First-principles data

Q: What does r2SCAN give for AlFe$_{6}$Si (space group P4/mmm)?
A: The average imaginary part of the interband relative permittivity (800–2500 nm) is 43.